Simulation summary

- Ta3Mo4Re2Fe in P4/mmm, (102) surface: r2SCAN surface energy 3.40 J/m2